Computed values

reaction Ir(MeCp)(cod)* → Ir(MeCp)* + cod* on Ir(211) precovered with 7.7 O per nm², 1.82 nm² cell, cod: 1,5-cyclooctadiene / rev-vdW-DF2 (remark: DFT didn't follow the whole path) / Ir-C distance in the transition state (breaking bond): 2.28 Å / magnitude of the transition state's imaginary frequency (rigid slab): 39 cm-1 / net Bader charge on the adsorbate in the transition state: 1.40 e / zero-point correction to the forward barrier: 0.01 eV